Computed values

r²SCAN predicts that SrMn<sub>5</sub>P<sub>3</sub> (Cmcm, orthorhombic) has a volume of 16.0 Å³/atom.
r2SCAN+rVV10 predicts that C<sub>14</sub>H<sub>18</sub>CoN<sub>12</sub>O<sub>8</sub> (P-1, triclinic) has a volume of 9.8 Å³/atom.
r²SCAN gives Ca<sub>2</sub>CoZnN (P4/mmm, tetragonal) a volume of 17.9 Å³/atom.
r²SCAN predicts that Ho<sub>6</sub>BiO<sub>12</sub> (R-3, rhombohedral) has a volume of 13.6 Å³/atom.
r²SCAN predicts that CuAu<sub>3</sub>Ga (P-1, triclinic) has a volume of 15.9 Å³/atom.
r2SCAN+rVV10 predicts that Tl2Sm2NpS6 (C2/m) has a volume of 28.7 Å³/atom.
r²SCAN predicts that Ba4RhIr2O10 (Cmc21) has a volume of 14.9 Å³/atom.
r²SCAN predicts that Er6Zn23Ge (Fm-3m) has a volume of 16.7 Å³/atom.
r²SCAN predicts that Y<sub>4</sub>Au<sub>3</sub>Zn (Pmm2, orthorhombic) has a volume of 23.7 Å³/atom.
r²SCAN predicts that Cu2HfTe2S (C2/m) has a volume of 23.2 Å³/atom.
r²SCAN gives Zr6RuRh (I4/mmm) a volume of 20.2 Å³/atom.
r2SCAN+rVV10 predicts that Rb3Dy3ZrS8 (R-3m) has a volume of 27.8 Å³/atom.
r²SCAN predicts that Sc<sub>2</sub>Mn<sub>17</sub>C<sub>3</sub> (P1, triclinic) has a volume of 13.2 Å³/atom.
r²SCAN gives Y<sub>12</sub>Cu<sub>6</sub>Ga (Im-3, cubic) a volume of 25.0 Å³/atom.
r²SCAN predicts that Pd<sub>14</sub>PtIn (Amm2, orthorhombic) has a volume of 15.2 Å³/atom.
r²SCAN predicts that AcMn<sub>2</sub>H<sub>6</sub> (P6/mmm, hexagonal) has a volume of 10.0 Å³/atom.